First-principles data

* the aqueous cleavage of the Si-O bond of SiF2-O in the ring SiF2O(SiH2O)3 (a cluster model of SiO2) by HF, 3 further explicit waters, etchant at 1 mol/L, associative path: ωB97M-V/C-PCM//B3LYP-D4 (remark: this method missed its lab check) ΔG(INT4) vs. separated reactants (adduct, 25 °C) 35.8 kJ mol⁻¹, relative Gibbs energy of TS4 (Si-O bond breaking, 25 °C, separated reactants set to zero) 45.7 kJ mol⁻¹, ΔGPC relative to isolated reactants (T = 25 °C) 42.4 kJ mol⁻¹